Simulation summary

At the r2SCAN on HSE06 geometries level, a N vacancy adjacent to a Ga-on-Al substitution (VN–GaAl) in aluminium nitride (charge 0, spin 1/2, about C1 symmetry, nucleus: N with 4 Al at 1.88 to 1.90 Å, 4.79 Å from the atom with the most spin) shows a ¹⁴N quadrupole coupling constant e²qQ/h of -0.12 MHz and a Voronoi spin population of the atom of 0.043 electrons.
At the r2SCAN on HSE06 geometries level, a B-on-Ga substitution adjacent to an Al-on-Ga substitution (BGa–AlGa) in gallium mononitride (charge +1, spin 1/2, about Cs symmetry, nucleus: N with 1 Al at 1.89 Å and 2 Ga at 1.94 Å, with the most spin) shows a ¹⁴N quadrupole coupling constant e²qQ/h of 4.48 MHz and a Voronoi spin population of the atom of 0.767 electrons.